Crystal, Space group, Case, Method, Result
Ru₄Ge₃Si, R3, under biaxial strain of -2.25% in the (0001) plane, DFT-PBEsol, volume 13.4 Å³ per atom
B20 cobalt monogermanide, P2₁3, under an applied pressure of 20 GPa, DFT-r2SCAN, lowest ω_opt(Γ) (< 0 if imaginary) 166.5 cm^-1